{"formula": "hexagonal La2O3", "sg": "P-3m1", "case": "Cd on La's site", "xc": "r2SCAN", "Bader charge on Cd for defect charge state q = +1 [e]": 1.24, "Bader charge on Cd for defect charge state q = -1 [e]": 1.23, "Bader charge on Cd for defect charge state q = -3 [e]": 0.16}